Computed values

| crystal | symmetry | theory | result |
|---|---|---|---|
| Na7(HPO4)2(PO4) | Pmn21 | r²SCAN | decomposition energy ΔEd (compound minus competing phases) 40 meV atom⁻¹ |
| Mg9Sc2O9N2 | I4/mmm | r²SCAN | decomposition energy ΔEd (compound minus competing phases) 40 meV atom⁻¹ |
| Ca2Nb2O7 | Cc | r²SCAN | decomposition energy ΔEd (compound minus competing phases) 41 meV atom⁻¹ |
| WTcIr2 | Pmm2 | r²SCAN | decomposition energy ΔEd (compound minus competing phases) 26 meV atom⁻¹; density of states at the Fermi level 0.46 per eV per atom |
| LaNiSn | P-6m2 | r²SCAN | decomposition energy ΔEd (compound minus competing phases) 46 meV atom⁻¹; density of states at the Fermi level 0.78 per eV per atom |
| Li12Zn3Al3Sn2 | R3m | r²SCAN | decomposition energy ΔEd (compound minus competing phases) 38 meV atom⁻¹; atomization energy per atom 2.31 eV per atom; density of states at the Fermi level 0.25 per eV per atom |
| CsBr2F | P4mm | r2SCAN+rVV10 | decomposition energy ΔEd (compound minus competing phases) -6 meV atom⁻¹ |
| CaGaBr3 | R-3 | vdW-DF3-opt2 | decomposition energy ΔEd (compound minus competing phases) 28 meV atom⁻¹ |
| BaZn2Ge2 | I4/mmm | r²SCAN | decomposition energy ΔEd (compound minus competing phases) -32 meV atom⁻¹; density of states at the Fermi level 0.16 per eV per atom |
| ZrCu4In | F-43m | r²SCAN | decomposition energy ΔEd (compound minus competing phases) 27 meV atom⁻¹; density of states at the Fermi level 0.53 per eV per atom |
| K2Si4O9 | P-3 | r²SCAN | decomposition energy ΔEd (compound minus competing phases) 21 meV atom⁻¹ |
| FeNiP4 | P2_1 | r²SCAN | decomposition energy ΔEd (compound minus competing phases) 23 meV atom⁻¹ |
| KLiCdSe2 | P3m1 | r2SCAN+rVV10 | decomposition energy ΔEd (compound minus competing phases) -18 meV atom⁻¹ |
| W3NiB3 | Cmcm | r2SCAN+rVV10 | decomposition energy ΔEd (compound minus competing phases) -8 meV atom⁻¹ |
| KCaIrH6 | F-43m | r²SCAN | decomposition energy ΔEd (compound minus competing phases) -14 meV atom⁻¹ |
| Mg2ZnWN4 | Pmn2_1 | r²SCAN | decomposition energy ΔEd (compound minus competing phases) 4 meV atom⁻¹ |
| NaSnTeI | Pmm2 | r2SCAN+rVV10 | decomposition energy ΔEd (compound minus competing phases) 30 meV atom⁻¹ |
| CsZnSb2 | P21/c | r²SCAN | decomposition energy ΔEd (compound minus competing phases) 46 meV atom⁻¹ |
| PaIr2BeB | I4mm | r²SCAN | decomposition energy ΔEd (compound minus competing phases) 22 meV atom⁻¹; density of states at the Fermi level 0.77 per eV per atom |
| Cs3LaI4Br2 | P-4 | r2SCAN+rVV10 | decomposition energy ΔEd (compound minus competing phases) 11 meV atom⁻¹ |
| ScRh3Ir2 | R-3m | r²SCAN | decomposition energy ΔEd (compound minus competing phases) 12 meV atom⁻¹; density of states at the Fermi level 0.81 per eV per atom |
| antiferroelectric orthorhombic PbHfO3 | - | r²SCAN | decomposition energy ΔEd (compound minus competing phases) 19 meV atom⁻¹ |
| LaPS4 | Pnnm | r2SCAN+rVV10 | decomposition energy ΔEd (compound minus competing phases) 27 meV atom⁻¹ |
| MgZrRu2 | Fm-3m | r2SCAN+rVV10 | decomposition energy ΔEd (compound minus competing phases) 115 meV atom⁻¹; density of states at the Fermi level 0.83 per eV per atom |